Simulation summary

PBE run on Zr₂BC (101̄0) surface [R3̄m, no. 166], 5.8 Å film finished: workfunction = 3.74 eV
revTPSS run on YScAlN₃ [P1, no. 1], neutral point defect Sc_{Y} (site 2 of 2), 24-atom cell, from the pure elements (remark: doubtful: it includes the strain energy of another functional's geometry) finished: energy of formation = -0.76 eV
PBE+D3 run on beta-Si3N4 [P63/m], neutral Si vacancy, 28-atom cell, N-rich (remark: doubtful: it includes the strain energy of another functional's geometry) finished: energy of formation = 8.44 eV
PBE+D4 run on MgCdZn₂O₄ (010) surface [Amm2, no. 38], 12.0 Å film (remark: doubtful: it includes the strain energy of another functional's geometry) finished: γ_surf = 2.40 J m⁻²